First-principles data

Task: estimate the RPBE ΔSCF on r2SCAN+rVV10 geometries result for a surface Cu atom (bonded to H and 8 Cu, and to Si of the adsorbate; 0.1 Å above the adsorbate-free surface's top heavy atom; Cu-Cu 2.45 to 2.68 Å, Cu-adsorbate Si 2.41 Å) beside reacted SiH4 (split into SiH2 (on Cu) and 2 × H (on Cu)) on bare Cu(100) (coverage 0.99 per nm²) (remark: its lab check passed, but had no case like this; other products may be lower).
Answer: Cu 2p3/2 core-electron binding energy (CEBE) from E_F on a scale anchored to one measured line 932.94 eV and binding energy offset of the copper 2p3/2 photoemission peak from the substrate's own peak 0.13 eV